We ran r²SCAN+rVV10 on La3SrTe4 (Pm-3m, No. 221) and found that its ratio of the second-greatest to the greatest of the three principal plasma energies is 1, its share of sunlight that a flat surface absorbs is 59 %, its transmittance of daylight through a film 200 nm thick is 8 %, its plasmonic quality −ε1/ε2 at 555 nm is 0.00, its reflectance at 555 nm is 9 % and its contrast of the reflectance between polarisations at 555 nm is 0 points.
When IrTe5 (P-3m1, No. 164) is calculated with r²SCAN, the ratio of the second-greatest to the greatest of the three principal plasma energies is 1, the share of sunlight that a flat surface absorbs is 34 %, the plasmonic quality −ε1/ε2 at 1550 nm is 0.00, the reflectance at 1550 nm is 64 % and the contrast of the reflectance between polarisations at 1550 nm is 8 points.